Computed values

According to LDA, In3Al3SbP5 (Cm) has a ρ of 4.106 g cm⁻³, an average nearest-neighbor distance of 2.416 Å, a lattice parameter along the a axis of 7.037 Å, a cell parameter along the b axis of 12.20 Å, a c-axis lattice parameter of 7.015 Å and a conventional unit cell angle β of 109.4 °. According to r²SCAN, SnPbGe2Si20 (P1) (remark: doubtful: it includes the strain energy of another functional's geometry) has an E_form of 0.10 eV/atom. According to GGA-PBEsol, a (001) film of Cr (about 10 Å thick, with Co for the outermost Cr) has a D(E) averaged from about 0.2 eV below to about 0.2 eV above EF of 0.983 states/eV per atom, a near-EF spin polarization of 13.46 % and a maximum spin magnetic moment on a single atom of 1.048 Bohr magnetons. According to GGA-PBE, the (10-10) surface of MgZnO2 (magnesium zinc oxide) (R-3m) (5.3 Å film) has a surface energy per unit area of 1.48 J/m². At the PET-OMAD-S+D3(BJ) (machine-learned potential) level, a two-dimensional structure of Hf3SeS5 (P31m) (2 layers) shows a cleavage energy Ecl of 0.69 J/m². At the GGA-PBEsol level, SnPt3S3Se3Te2 (Pm) shows an avg. distance from Pt to its 6 NNs of 2.489 Å and an avg. distance from Sn to its 6 NNs of 2.797 Å. At the SCAN level, Y2InAlO6 (yttrium indium aluminum oxide) (R3) shows a mean atomic volume of 12.3 Å³ per atom. According to RPBE, a neutral Ni-on-Si antisite in NiSi2 (Fm-3m) (24-atom cell) has a D(E) averaged from about 0.4 eV below to about 0.4 eV above EF of 0.334 states/eV per atom. At the r²SCAN level, CuPt-type Ga2AsSb(11-20) surface (4.2 Å film) (remark: doubtful: it includes the strain energy of another functional's geometry) shows a surface energy per unit area of 0.47 J/m². At the SevenNet-0+D3(BJ) (machine-learned potential) level, C substituting for N in a sheet of BN (1 in 16) shows a substitutional energy of 4.13 eV. According to LDA, alpha-manganese telluride(11-20) surface (P63/mmc) (6.3 Å film) (remark: not the ground state; doubtful: it includes the strain energy of another functional's geometry) has a surface energy per unit area of 0.74 J/m². According to HSE06@PBE, AlBP2 (P-4m2) has a computed Eg of 1.33 eV. According to PBE+D3(BJ), a two-dimensional structure of W2MoS5Se (Cm) (1 layer) has a hole conductivity effective mass (directional harmonic mean) of 0.482 m0. At the GGA-PBEsol level, MgCd2Zn2S5 (magnesium cadmium zinc sulfide) (Cm) shows a lattice parameter along the a axis of 6.841 Å, a cell parameter along the b axis of 3.950 Å and a c-axis lattice parameter of 16.47 Å. At the r²SCAN level, tetragonal thallium monoselenide(101) surface (10.8 Å film) shows an ionization energy of 5.06 eV. According to GGA-PBEsol, a neutral gallium vacancy (9-fold site) in intermetallic PdGa5 (I4/mcm) (24-atom cell) has an average outward movement of the atoms coordinating the defect site of -0.070 Å and a maximum host-atom displacement of 0.596 Å.